DFT results

Task: estimate the r2SCAN result for Ba8Sn3GeP8 (No. 1) (under biaxial strain of -0.8% in the (001) plane).
Answer: hole eff. mass (directional harmonic avg.) 0.641 m0, energy relative to the unstrained structure 1.114 meV atom⁻¹ and ⟨σ_∥⟩ (tension positive) -0.634 GPa

Q: What does r²SCAN+D3(BJ)-ATM give for C14H14Br2N2OZn (P-1) (remark: doubtful)?
A: The hole eff. mass (directional harmonic avg.) is 2.395 m0.

Q: What does PBEsol give for Na2SiMoN4 (No. 82) (under biaxial strain of +3% in the (001) plane) (remark: doubtful)?
A: The hole eff. mass (directional harmonic avg.) is 1.679 m0.

Task: estimate the PBEsol result for yttrium scandium indium nitride (YScInN3) (No. 44) (uniaxially strained by +0.75% along [001]) (remark: doubtful).
Answer: hole eff. mass (directional harmonic avg.) 0.533 m0

Q: What does r2SCAN give for Sc3BiTe5Se (No. 11)?
A: The hole eff. mass (directional harmonic avg.) is 0.451 m0.

Q: What does HSE06 give for calcium hexafluoroplumbate (No. 148) (remark: doubtful)?
A: The hole eff. mass (directional harmonic avg.) is 2.413 m0.

Q: What does r²SCAN-L give for LiAg2BiCl6 (R3) (remark: doubtful)?
A: The hole eff. mass (directional harmonic avg.) is 2.499 m0.

Task: estimate the PBEsol result for magnesium vanadium oxide (MgV2O5) (No. 63) (at p = 9 GPa).
Answer: hole eff. mass (directional harmonic avg.) 3.391 m0

Task: estimate the r2SCAN result for B2CO (I-42d).
Answer: hole eff. mass (directional harmonic avg.) 0.665 m0

Task: estimate the PBEsol result for RaAgSH (P4/nmm).
Answer: hole eff. mass (directional harmonic avg.) 0.733 m0, Hill shear modulus 23.31 GPa, VRH-averaged elastic modulus E 60.29 GPa, elastic modulus C11 90.49 GPa and elastic modulus C12 26.61 GPa

Task: estimate the r2SCAN result for ZnInGeN3 (Cc).
Answer: hole eff. mass (directional harmonic avg.) 0.387 m0

Task: estimate the PBEsol result for FeSbTe (No. 14) (uniaxially strained by +1.5% along [100]).
Answer: hole eff. mass (directional harmonic avg.) 0.630 m0, energy relative to the unstrained structure 2.705 meV atom⁻¹ and uniaxial normal stress (compression negative) 2.945 GPa

Task: estimate the TASK result for barium lutetium selenide (Ba3Lu2Se6) (No. 139).
Answer: hole eff. mass (directional harmonic avg.) 0.572 m0

Q: What does r2SCAN give for magnesium silver titanium selenide (MgAg2TiSe4) (No. 82)?
A: The hole eff. mass (directional harmonic avg.) is 1.000 m0, the Hill shear modulus is 10.85 GPa, the VRH-averaged elastic modulus E is 30.43 GPa, the elastic modulus C11 is 63.75 GPa and the elastic modulus C12 is 46.24 GPa.

Q: What does PBEsol give for gallium phosphate (No. 180) (remark: doubtful)?
A: The hole eff. mass (directional harmonic avg.) is 3.361 m0.

Q: What does r2SCAN give for silicon carbide (No. 156)?
A: The hole eff. mass (directional harmonic avg.) is 0.547 m0.
Experimentally, SiC (6H, P63mc) has a hole mass of 1 m_e (single overall value).